Ca$_2$PdAl$_3$ [P6$_3$/mmc], $\mathrm{Sr_{Ca}}$ defect, 1/12 substitution | OFR2 | density of states within about 0.4 eV of the Fermi energy: 0.410 states/eV per atom